DFT results

formula, space group, theory, hole conductivity effective mass (directional harmonic mean) [m_e]
In2SeS, P-3m1, optB86b-vdW, 0.168